Calculated properties

r2SCAN meta-GGA gives monoclinic Ru$_4$ZrLu$_3$ [No. 12] a mean distance between the lutetium site and the 8 closest atoms of 2.864 Å. r2SCAN meta-GGA predicts that monoclinic Lu$_2$C$_2$N$_4$O [No. 15] has a mean distance between the lutetium site and the 8 closest atoms of 2.445 Å. HSE06 hybrid DFT predicts that monoclinic Sc$_3$LuLi$_4$Te$_8$ [No. 12] has a mean distance between the lutetium site and the 8 closest atoms of 3.110 Å.